| Crystal | Symmetry | System | Method | Lowest ω$_{opt}$(Γ) (< 0 if imaginary) [cm^-1] |
|---|---|---|---|---|
| Bi$_2$S$_2$Te | #12 | +1.5% [100] uniaxial strain | rev-vdW-DF2 | 46.00 |
| CdGe$_2$Sb$_4$Zn | #82 | - | SevenNet-l3i5 (machine-learned potential) | 34.43 |
| CdNi$_4$Sc | #216 | +1% [001] uniaxial strain | MACE-MPA-0 (machine-learned potential) | 113.3 |
| Ge$_7$Si$_3$ | #160 | +0.8% isotropic strain within the (11$\bar{2}$0) plane | MACE-MPA-0 (machine-learned potential) | 52.26 |
| AgCuIn$_2$S$_4$ | #82 | - | GAM | 50.87 |
| CaY2InO | P4/mmm | - | SevenNet-0 (machine-learned potential) | -54.91 |
| Pd3TeS3Se2 | P3m1 | on the lattice of Pt3TeS3Se2 | rVV10 | 27.59 |
| LiO$_8$ | #8 | under 1.5 GPa | PET-OMAD-S (machine-learned potential) | -68.81 |